Computed values

Q: What does DD-PBE0 on HSE06 geometries give for interstitial O next to interstitial O in alpha-Al2O3 (R-3c) (charge +2, spin 1, about C1 symmetry, nucleus: Al with 6 O at 1.83 to 2.00 Å, 1.86 Å from the atom with the most spin) (remark: the isotropic part lacks core polarization)?
A: The isotropic ²⁷Al hyperfine coupling a is -10.4 MHz and the axial ²⁷Al hyperfine coupling b (A∥ = a + 2b) is 0.68 MHz.